Q: What does r²SCAN+rVV10//rev-vdW-DF2 give for the step CH3CH2OH* → CH3CHOH* + H* on p-cymene-precovered Ru(0001) (0.6 p-cymene/nm²) (1.59 nm² cell, cymene: p-cymene) (remark: the same calculation in rev-vdW-DF2 missed its lab check on clean surfaces' barriers; the clean surface's cell may differ in width)?
A: The ΔΔE_TS (covered − clean, each vs. gas phase) is 0.12 eV.

Task: estimate the r²SCAN+rVV10//rev-vdW-DF2 result for the reaction Mo(C6H6)(CO)3* → Mo(CO)3* + C6H6* on Mo(110) precovered with 9.1 CO per nm² (1.75 nm² cell) (remark: the same calculation in rev-vdW-DF2 missed its lab check on clean surfaces' barriers; only an estimate, as no saddle converged; the clean surface's value is doubtful).
Answer: ΔΔE_TS (covered − clean, each vs. gas phase) 4.96 eV